Simulation summary

Compound; Case; Functional; Remark; First-neighbour distance of the Mo atom [Å]
molybdenum interstitial in amorphous As₂Se₃; charge +5, mean over cells' lowest sites; DFT-r2SCAN; "this method missed its lab check; a learned potential made the glass; the guest binds to a flaw of the glass in some cells"; 2.38
molybdenum interstitial in amorphous Sc₂O₃; charge 0, mean over cells' lowest sites; DFT-r2SCAN; "this method missed its lab check; a learned potential made the glass"; 2.05
molybdenum interstitial in amorphous SrTiO₃; charge +3, mean over cells' lowest sites; DFT-r2SCAN; "this method missed its lab check; a learned potential made the glass"; 2.02